DFT results

Crystal & Symmetry & System & Method & Remark & Result \\
\hline
tetragonal tin (Sn) & I41/amd & β-Sn structure, shear on the (010) plane in the [001] direction, all other stress components relaxed & DFT (r2SCAN) & - & volume strain ε_V under 7.9% applied shear strain 0.3 %; volume strain ε_V under 8.8% applied shear strain 0.5 %; volume strain ε_V under 10.5% applied shear strain 0.7 % \\
cubic niobium mononitride (NbN) & Fm-3m & pure shear stress on the (110) plane in the [001] direction & DFT (r2SCAN) & in r2SCAN the structure is unstable, or nearly so, even before it's strained & volume strain ε_V under 1.4% applied shear strain 0.0 %; volume strain ε_V under 3.5% applied shear strain 0.0 %; volume strain ε_V under 7% applied shear strain 0.0 %; volume strain ε_V under 10.5% applied shear strain 0.0 %; volume strain ε_V under 14% applied shear strain 0.1 %; volume strain ε_V under 14.9% applied shear strain 0.1 % \\
tetragonal dititanium nitride (Ti2N) & P42/mnm & anti-rutile-type structure, in tension along [001], other stresses relaxed & DFT (r2SCAN) & - & dilatation at 15% applied strain in tension 8.2 %; dilatation at 17.5% applied strain in tension 9.5 %; dilatation at 20% applied strain in tension 10.8 %; dilatation at 22.5% applied strain in tension 12.0 %; dilatation at 25% applied strain in tension 13.3 %; dilatation at 27.5% applied strain in tension 14.3 % \\
molybdenum (Mo) & Im-3m & ordered alloy with Sn on 1 of 16 Mo sites, Mo15Sn (Pm-3m), neutral cell, [100] uniaxial tension with lateral and shear stresses relaxed & DFT (r2SCAN) & - & dilatation at 15% applied strain in tension 4.7 %; dilatation at 17.5% applied strain in tension 4.8 % \\
tetragonal niobium phosphide (NbP) & I41md & NbAs structure, under uniaxial tensile stress along [001] & DFT (r2SCAN) & - & dilatation at 1% applied strain in tension 0.5 %; dilatation at 2.5% applied strain in tension 1.2 %; dilatation at 5% applied strain in tension 2.5 %; dilatation at 7.5% applied strain in tension 3.7 %; dilatation at 10% applied strain in tension 4.9 %; dilatation at 12.5% applied strain in tension 6.1 % \\
titanium mononitride (TiN) & Fm-3m & ordered alloy with Ir on 1 of 8 Ti sites, neutral Ti7IrN8 cell of symmetry Fm-3m, in tension along [100], other stresses relaxed & DFT (r2SCAN) & - & dilatation at 27.5% applied strain in tension 17.0 % \\
hexagonal Ti2AlC & P63/mmc & MAX phase, (0001)[2-1-10] shear, other stresses relaxed & DFT (r2SCAN) & - & volume strain ε_V under 1.4% applied shear strain 0.0 %; volume strain ε_V under 3.5% applied shear strain 0.1 %; volume strain ε_V under 7% applied shear strain 0.4 %; volume strain ε_V under 10.5% applied shear strain 0.8 %; volume strain ε_V under 12.2% applied shear strain 1.1 %; volume strain ε_V under 14% applied shear strain 1.4 % \\
SnO2 & P42/mnm & rutile-type structure, in tension along [100], other stresses relaxed & DFT (r2SCAN) & - & dilatation at 1% applied strain in tension 0.3 %; dilatation at 2.5% applied strain in tension 0.6 %; dilatation at 5% applied strain in tension 1.2 %; dilatation at 7.5% applied strain in tension 1.8 %; dilatation at 10% applied strain in tension 2.3 %; dilatation at 12.5% applied strain in tension 2.9 % \\
cubic aluminum arsenide (AlAs) & F-43m & constant hydrostatic P = −2 GPa, tension ∥ [100], other σ_ij relaxed, σ and ε referenced to the state under P alone & DFT (r2SCAN) & - & dilatation at 1% applied strain in tension 0.4 %; dilatation at 2.5% applied strain in tension 1.0 %; dilatation at 5% applied strain in tension 2.1 %; dilatation at 7.5% applied strain in tension 3.4 %; dilatation at 10% applied strain in tension 4.6 %; dilatation at 12.5% applied strain in tension 6.2 % \\
tetragonal niobium trialuminide (NbAl3) & I4/mmm & D0₂₂ lattice under equibiaxial tension in (001), out-of-plane stress relaxed & DFT (r2SCAN) & - & ΔV/V_0 at 0.8% biaxial strain 1.3 %; ΔV/V_0 at 2% biaxial strain 3.3 %; ΔV/V_0 at 4% biaxial strain 6.6 %; ΔV/V_0 at 6% biaxial strain 9.9 %; ΔV/V_0 at 8% biaxial strain 13.1 %; ΔV/V_0 at 10% biaxial strain 16.2 % \\
Cu & Fm-3m & ordered alloy with La on 1 of 16 Cu sites, neutral Cu15La cell of symmetry Im-3m, in tension along [110], other stresses relaxed & DFT (r2SCAN) & - & dilatation at 6.2% applied strain in tension 0.5 %; dilatation at 7.5% applied strain in tension 0.5 % \\
ruthenium metal (Ru) & P63/mmc & ordered alloy with Si on 1 of 16 Ru sites, electrically neutral P-6m2 cell of Ru15Si, tensile test along [0001], fully relaxed apart from the imposed strain & DFT (r2SCAN) & run without spin, though a magnetic state lies lower at the highest stress & dilatation at 11.2% applied strain in tension 6.3 %; dilatation at 12.5% applied strain in tension 7.1 %; dilatation at 15% applied strain in tension 8.4 % \\